Calculated properties

hybrid DFT (HSE06) gives SrSnCSe in R3m (under 2 GPa pressure) a theoretical bandgap energy of 0.0 eV.